Q: What does DFT (LDA) give for an SnS-type monolayer of GeSe (at -1% biaxial strain, relaxed from a polar start) (remark: not checked against measurements)?
A: The lattice constant along the armchair direction is 3.986 Å, the lattice parameter (zigzag) is 3.874 Å, the vertical distance between the topmost and bottommost atoms is 2.65 Å, the polar metal displacement (armchair direction) is 0.200 Å, the 2D polarization (in-plane) is 265 pC/m and the effective charge per metal atom averaged over the polar displacement is 6.4 e.

Task: estimate the DFT-r2SCAN result for 1L-SnSe in the SnS-type phase (biaxial strain ε = +2%, relaxation started from a polar configuration) (remark: not checked against measurements).
Answer: lattice constant along the armchair direction 4.701 Å, lattice parameter (zigzag) 4.241 Å, vertical distance between the topmost and bottommost atoms 2.89 Å, polar metal displacement (armchair direction) 0.514 Å, 2D polarization (in-plane) 357 pC/m and effective charge per metal atom averaged over the polar displacement 4.3 e

Task: estimate the DFT (LDA) result for 1L-GeS in the SnS-type phase (biaxial strain ε = -4%, relaxation started from a polar configuration) (remark: not checked against measurements).
Answer: lattice constant along the armchair direction 3.806 Å, lattice parameter (zigzag) 3.566 Å, vertical distance between the topmost and bottommost atoms 2.41 Å, polar metal displacement (armchair direction) 0.206 Å, 2D polarization (in-plane) 314 pC/m and effective charge per metal atom averaged over the polar displacement 6.5 e